First-principles data

| compound | symmetry | case | theory | dilatation ΔV/V [%] |
|---|---|---|---|---|
| rhombohedral AsAlO3 | #160 | at 1.5 GPa | PBE | -1.478 |
| AlBP2 | P-3m1 | at 2 GPa | PBE+D3(BJ) | -7.262 |
| α-Ga2O3 | R-3c | at 6 GPa | PBEsol | -2.545 |
| tetragonal Ba3ZrSn2O9 | #123 | at 8 GPa | PBEsol | -4.535 |
| Sr2ZrNbO6 | P4/mmm | at 8 GPa | r2SCAN | -4.077 |
| hexagonal VHI | #194 | at 2 GPa | PBE | -4.922 |
| trigonal ordered Ga0.5Al0.5N | #156 | at 5 GPa | PBEsol | -2.399 |
| beta-Si3N4 | P63/m | at 6 GPa | PBEsol | -2.339 |